First-principles data

Crystal, Case, Functional, Remark, ¹⁷O quadrupolar coupling constant C_Q [MHz]
amorphous In-Ga-Zn oxide (In:Ga:Zn = 3:2:1), "O atom (bonded to 1 In and 2 Ga; 3.05 Å from the defect) at an O vacancy holding one H (charge -1; as H on metal; the missing O was bonded to 3 In and 1 Ga; nearest metals Ga at 2.0 Å, In at 2.3 Å, In at 2.3 Å, In at 2.8 Å and Zn at 3.5 Å)", LAK on r2SCAN geometries, "such values missed their lab check; a learned potential made the glass; it may ionize in a larger cell; metals trap two of the electrons, and in HSE06 such forms are almost never as stable as charge +1; includes a lasting rearrangement of the glass", 5.39
amorphous form of InGaZnO4, "O atom (bonded to 1 In, 1 Ga and 2 Zn; 2.92 Å from the defect) at an O vacancy (charge 0; the missing O was bonded to 2 In and 2 Ga; nearest metals In at 1.6 Å, Ga at 2.0 Å, Ga at 2.4 Å, In at 2.6 Å and Zn at 2.9 Å)", LAK on r2SCAN geometries, such values missed their lab check; a learned potential made the glass, -1.54
a-InGaO (In:Ga = 3:1), "O atom (bonded to 2 In and 1 Ga; 2.94 Å from the defect) at interstitial H (charge +1; as a hydroxyl; nearest metals In at 2.5 Å, In at 2.7 Å, In at 2.7 Å, In at 2.9 Å and In at 3.2 Å)", LAK on r2SCAN geometries, such values missed their lab check; a learned potential made the glass, 5.10
a-In–Ga–Zn–O with cation ratio In:Ga:Zn = 4:2:3, "O atom (bonded to 1 In, 1 Ga and 1 Zn; 2.92 Å from the defect) at an O vacancy (charge +2; the missing O was bonded to 2 In, 1 Ga and 1 Zn; nearest metals Ga at 2.0 Å, In at 2.1 Å, In at 2.5 Å, Zn at 2.6 Å and Zn at 3.2 Å)", LAK on r2SCAN geometries, such values missed their lab check; a learned potential made the glass, 4.32
amorphous In-Ga-Zn oxide (In:Ga:Zn = 10:1:1), "O atom (bonded to 3 In and 1 Zn at 2.06 to 2.36 Å), defect-free, quenched sample 3", r2SCAN with semicore states, such values missed their lab check; a learned potential made the glass, -2.36
amorphous In-Ga-Zn oxide (In:Ga:Zn = 2:3:1), "O atom (bonded to 3 Ga at 1.87 to 1.99 Å), defect-free, quenched sample 2", r2SCAN with semicore states, such values missed their lab check; a learned potential made the glass, 5.61
a-In–Ga–Zn–O with cation ratio In:Ga:Zn = 5:1:3, "O atom (bonded to 2 In and 2 Zn; 3.82 Å from the defect) at an O vacancy (charge +2; the missing O was bonded to 1 Ga and 2 Zn; nearest metals Zn at 2.4 Å, Zn at 2.5 Å, Ga at 2.7 Å, In at 2.9 Å and Ga at 3.4 Å)", HSE06 on r2SCAN geometries, "such values missed their lab check; a learned potential made the glass; the sign means little, as η is near 1", -3.30
a-In–Ga–Zn–O with cation ratio In:Ga:Zn = 2:1:1, "O atom (bonded to 1 In, 1 Ga and 2 Zn; 2.82 Å from the defect) at interstitial H (charge -1; as a hydroxyl; nearest metals Zn at 2.5 Å, Zn at 2.6 Å, Ga at 2.7 Å, In at 2.8 Å and Ga at 3.0 Å)", HSE06 on r2SCAN geometries, "such values missed their lab check; a learned potential made the glass; the structure isn't a minimum in HSE06; metals trap two of the electrons, and in HSE06 such forms are almost never as stable as charge +1; includes a lasting rearrangement of the glass", 3.22